First-principles data

Task: estimate the DFT-r2SCAN result for Pd2CaGe2 in I4/mmm.
Answer: cell volume per atom 18.8 Å3/atom

Q: What does r²SCAN+rVV10 give for Ta2InS4 in P3m1?
A: The intraband plasma frequency maximised over crystal directions is 4.44 eV and the ħω_p,max − ħω_p,min is 2.52 eV.

Task: estimate the DFT-r2SCAN result for NaCs2SbF6 in Fm-3m.
Answer: high-frequency dielectric constant 2.47, lowest Γ-point optical vibrational wavenumber 69 cm-1, highest Γ-point phonon frequency including LO–TO splitting 443 cm-1 and mean polar phonon frequency 125 cm-1

Q: What does r²SCAN+rVV10 give for TlH3S2 in Pmc21?
A: The crystallographic density Dx is 3.86 g cm⁻³ and the E_coh is 2.79 eV/atom.

Q: What does DFT-r2SCAN give for LiYSb2 in P4/nmm?
A: The cell volume per atom is 24.6 Å3/atom.

Q: What does DFT-r2SCAN give for GaY3C in Pm-3m?
A: The ΔEf is -0.60 eV/atom.

Task: estimate the r²SCAN+rVV10 result for WTe2Br in Pmmn.
Answer: spin polarization P of the electric current (P < 0 for minority spin) 0.0 %, square root of the Fermi-surface average of v_F² 3.70 10⁵ m/s, minimum directional plasma frequency 1.25 eV, product of bulk resistivity and electron mean free path 27.0 10⁻¹⁶ Ω m², ρ × λ (best axis) 13.5 10⁻¹⁶ Ω m² and resistivity times electron mean free path along the axis where the product is largest 107.6 10⁻¹⁶ Ω m²

Task: estimate the DFT-r2SCAN result for RbHg2AsBr2 in P-4m2.
Answer: lightest principal electron mass 0.11 mₑ, largest principal value of the conduction-band effective mass tensor 0.27 mₑ, electron DOS mass 0.14 mₑ, vertical energy gap from the conduction band edge to the next band up 2.28 eV, minimum energy separation to the next conduction band for states near the CBM 2.18 eV and energy separation between the CBM and the opposite-spin conduction band edge 0.00 eV

Q: What does DFT-r2SCAN give for SrPd9SbP4 in P63mc?
A: The net magnetization is 0.00 μB/atom.

Q: What does DFT-r2SCAN give for HfMgBi2O6 in P21/c?
A: The net magnetization is 0.00 μB/atom.

Task: estimate the DFT-r2SCAN result for PtBaSb in P-6m2.
Answer: minimum plasma frequency over polarization directions 1.58 eV, solar-weighted absorptance of a planar surface 52 %, plasmonic FOM (−Re ε/Im ε) at 532 nm 0.00, reflectance R at λ = 532 nm 49 %, visible light transmittance of a film 10 nm thick 56 % and absolute reflectance anisotropy between polarizations at 532 nm 29 points

Q: What does DD-r²SCANH with spin-orbit coupling give for CdGeO3 ilmenite in R-3?
A: The Eg^dir − Eg (DD-r2SCANH) is 0.15 eV.

Task: estimate the DFT-r2SCAN result for CdCN2 in I-4m2.
Answer: mh* along the heaviest direction 1.50 mₑ, energy separation to the next band at the valence band maximum 0.00 eV, minimum vertical separation between the two lowest conduction bands near the CBM 3.81 eV and smallest energy separation to the next band among states near the valence band maximum 0.00 eV

Task: estimate the DFT-HSE06 result for HgThAsP in R3m.
Answer: calculated smallest direct band-gap energy Eg,dir 1.82 eV and crystallographic density Dx 6.74 g cm⁻³

Measurements on TaO2 (phase not stated) find a density of 10 g/cm³ (tetragonal).
Q: What does r²SCAN+rVV10 give for TaO2 in P-421m?
A: The crystallographic density Dx is 10.12 g cm⁻³ and the E_coh is 7.54 eV/atom.

Task: estimate the r²SCAN+rVV10 result for ClF in P21/c.
Answer: calculated EP at the smallest direct gap 0.06 eV